First-principles data

Ni9LuYMg (R3m) by optB88-vdW => computed band gap 0.00 eV